orthorhombic K2O2 [Cmce] by the study of doping limits (r2SCAN, against HSE06's band edges) → p-type doping limit above the VBM -0.18 eV
orthorhombic InLaSrO4 [Pnma] by the study of doping limits (r2SCAN, against HSE06's band edges) → p-type doping limit above the VBM 1.51 eV, E_CBM − E_pin for n-type doping 1.16 eV
monoclinic ZrLu2O5 [C2/c] by the study of doping limits (r2SCAN, against HSE06's band edges) → p-type doping limit above the VBM 2.17 eV, E_CBM − E_pin for n-type doping 0.845 eV
monoclinic MoRb2O4 [C2/m] by the study of doping limits (r2SCAN+rVV10, against HSE06's band edges) → p-type doping limit above the VBM 1.24 eV
MgIn2O4 [P4122] by the study of doping limits (r2SCAN, against HSE06's band edges) → p-type doping limit above the VBM 2.01 eV, E_CBM − E_pin for n-type doping -0.77 eV
In2S3 [I41/amd] by the study of doping limits (r2SCAN, against HSE06's band edges) → p-type doping limit above the VBM 1.02 eV, E_CBM − E_pin for n-type doping -0.48 eV, minimum of the electron and hole doping limits -0.48 eV
B3 MgTe by the study of doping limits (r2SCAN+rVV10, against HSE06's band edges) → p-type doping limit above the VBM 0.31 eV, E_CBM − E_pin for n-type doping -0.04 eV
trigonal Mg3SeS2 [P-3m1] by the study of doping limits (r2SCAN, against HSE06's band edges) → p-type doping limit above the VBM -0.17 eV, E_CBM − E_pin for n-type doping -0.008 eV
MgSc2Te4 [C2/m] by the study of doping limits (r2SCAN, against HSE06's band edges) → p-type doping limit above the VBM 0.26 eV, E_CBM − E_pin for n-type doping 0.10 eV, minimum of the electron and hole doping limits 0.10 eV
orthorhombic ScBiS3 [Pnma] by the study of doping limits (r2SCAN+rVV10, against HSE06's band edges) → p-type doping limit above the VBM 0.23 eV, E_CBM − E_pin for n-type doping 0.17 eV
Mg4TeSe3 [P-43m] by the study of doping limits (r2SCAN+rVV10, against HSE06's band edges) → p-type doping limit above the VBM 0.55 eV, E_CBM − E_pin for n-type doping -0.88 eV
orthorhombic SiAsS [Pnna] by the study of doping limits (r2SCAN+rVV10, against HSE06's band edges) → p-type doping limit above the VBM 0.20 eV, E_CBM − E_pin for n-type doping 0.62 eV